Computed values

We ran rev-vdW-DF2 on SiIOC(CH3)(CHC(CH3)(O)) surface species on Si-terminated CoSi2(111) and found that its shortest O–Si bond length between adsorbate and surface is 1.73 Å, its shortest C–Co bond length between adsorbate and surface is 2.27 Å, its shortest C–Si bond length between adsorbate and surface is 1.94 Å, its shortest Si–Co bond length between adsorbate and surface is 2.20 Å, its minimum Si(ads)-Si(surf) bond distance is 2.47 Å and its r_max(C–C), adsorbate-internal bonds is 1.51 Å.